* Mg3ZnO4 in Pmmm, neutral O vacancy (site 2 of 3), 32-atom cell, from the pure elements: PBE+D3 (remark: doubtful: it includes the strain energy of another functional's geometry) formation energy 5.8 eV
* AlGa5P3As3 in #6, neutral As self-interstitial (As_i), 24-atom cell, from the pure elements: PBE (remark: doubtful: it includes the strain energy of another functional's geometry) formation energy 4.1 eV
* ordered Cd0.75Hg0.25S in #156, neutral S monovacancy (V_S) (site 3 of 4), 32-atom cell, from the pure elements: PBEsol formation energy 2.8 eV
* Al3Pd5 in #55, neutral Pd monovacancy (V_Pd) (next to 5 Al and 7 Pd), 32-atom cell, Al-rich: RPBE (remark: doubtful: it includes the strain energy of another functional's geometry) formation energy 0.0 eV
* In6Se5S in P1, neutral In vacancy (site 2 of 6), 36-atom cell, from the pure elements: PBE+D3(BJ) formation energy 2.4 eV
* TiZrBa2O6 in #225, neutral Ti monovacancy (V_Ti), 40-atom cell, from the pure elements: r2SCAN+rVV10 formation energy 16.7 eV
* beta-Si3N4, neutral Si monovacancy (V_Si), 28-atom cell, N-rich: PBEsol formation energy 9.1 eV
* ZnMn2Te3 in #164, neutral Zn antisite on the Te site (Zn_Te) (next to 6 Mn), 24-atom cell, from the pure elements: SevenNet-l3i5 (machine-learned potential) formation energy 1.7 eV
* Mo3WS6Se2 in #156, neutral O in an interstitial position (O_i), 36-atom cell, from the pure elements: LDA (remark: doubtful: it includes the strain energy of another functional's geometry) formation energy -0.8 eV
* β-TiCl3, neutral Ti monovacancy (V_Ti), 24-atom cell, Ti-rich: LDA (remark: doubtful: it includes the strain energy of another functional's geometry) formation energy 2.9 eV
* W3NbS8 in #25, neutral W monovacancy (V_W) (site 2 of 3), 24-atom cell, from the pure elements: SevenNet-0 (machine-learned potential) (remark: doubtful: it includes the strain energy of another functional's geometry) formation energy 4.3 eV
* ordered In0.5Al0.5N in #156, neutral Al monovacancy (V_Al), 36-atom cell, from the pure elements: TPSS (remark: doubtful: it includes the strain energy of another functional's geometry) formation energy 8.5 eV
* ordered Ga0.4In0.6As in #8, neutral Ga monovacancy (V_Ga) (site 1 of 2), 40-atom cell, from the pure elements: LDA (remark: doubtful: it includes the strain energy of another functional's geometry) formation energy 3.3 eV
* GaAl2In2Y3N8 in #8, neutral N monovacancy (V_N) (next to 2 Al, 1 Ga and 3 Y), 32-atom cell, from the pure elements: r2SCAN formation energy 3.8 eV
* Zn2CdS3 in #156, neutral Zn monovacancy (V_Zn) (site 1 of 2), 24-atom cell, from the pure elements: r2SCAN formation energy 4.5 eV
* C54-TiSi2, neutral Si monovacancy (V_Si), 36-atom cell, Si-rich: r2SCAN (remark: doubtful: it includes the strain energy of another functional's geometry) formation energy 2.4 eV
* ReMoW2S8 in #25, neutral W monovacancy (V_W) (site 1 of 2), 24-atom cell, from the pure elements: PBE+D3(BJ) formation energy 6.0 eV
* ordered Ge0.5Si0.5O2 in #65, neutral O monovacancy (V_O) (next to 2 Ge and 1 Si), 48-atom cell, from the pure elements: r2SCAN formation energy 5.0 eV
* layered hexagonal AlN in #194, neutral N self-interstitial (N_i), 48-atom cell, Al-rich: PET-OMat-S (machine-learned potential) formation energy 7.3 eV
* MgAgY in #157, neutral Y monovacancy (V_Y), 27-atom cell, from the pure elements: MACE-MPA-0 (machine-learned potential) formation energy 0.7 eV
* HfSi7C8 in #6, neutral Si antisite on the C site (Si_C) (site 2 of 8), 32-atom cell, from the pure elements: rVV10 (remark: doubtful: it includes the strain energy of another functional's geometry) formation energy 4.4 eV
* ordered Zr0.5Ti0.5N in #166, neutral Zr monovacancy (V_Zr), 32-atom cell, from the pure elements: PET-OMat-S (machine-learned potential) formation energy 2.8 eV
* WNbS4 in #187, neutral Li in an interstitial position (Li_i), 24-atom cell, from the pure elements: PET-MAD-S 1.6 (machine-learned potential) (remark: doubtful: it includes the strain energy of another functional's geometry) formation energy -1.9 eV
* Si6CGe5 in #156, neutral C self-interstitial (C_i), 36-atom cell, from the pure elements: PET-OMat-S (machine-learned potential) formation energy 3.7 eV
* AlGaNa2O4 in #12, neutral Ga antisite on the Al site (Ga_Al), 32-atom cell, from the pure elements: SevenNet-l3i5 (machine-learned potential) formation energy 2.8 eV
* cubic Laves phase Zn2Hf, neutral Zn antisite on the Hf site (Zn_Hf), 24-atom cell, Hf-rich: r2SCAN (remark: doubtful: it includes the strain energy of another functional's geometry) formation energy 0.9 eV
* Ta2Ti2C3 in #160, neutral C monovacancy (V_C) (site 3 of 3), 28-atom cell, from the pure elements: PET-OMat-S (machine-learned potential) formation energy 0.9 eV
* CuAu-I-type GaAs0.5Sb0.5, neutral Ga monovacancy (V_Ga), 32-atom cell, from the pure elements: PBE (remark: doubtful: it includes the strain energy of another functional's geometry) formation energy 1.8 eV
* MgCdSn2O6 in R3, neutral Cd-on-Mg antisite, 40-atom cell, from the pure elements: PBE formation energy 3.5 eV
* CuAu-type InCuSe2, neutral Cu monovacancy (V_Cu), 32-atom cell, from the pure elements: PET-OMat-S (machine-learned potential) formation energy 0.3 eV
* AlGaSc2N4 in #160, neutral N monovacancy (V_N) (next to 3 Al and 3 Ga), 32-atom cell, from the pure elements: PBE formation energy 2.2 eV
* Ga4TeSe2S in P3m1, neutral Te-on-Ga antisite (site 2 of 4), 32-atom cell, from the pure elements: PET-OMat-S (machine-learned potential) (remark: doubtful: it includes the strain energy of another functional's geometry) formation energy 2.6 eV